Calculated properties

PET-OMAD-S (machine-learned potential) predicts that C2 Mo1 Nb2 Ta1 [P3m1, No. 156] has a B0 of 219 GPa.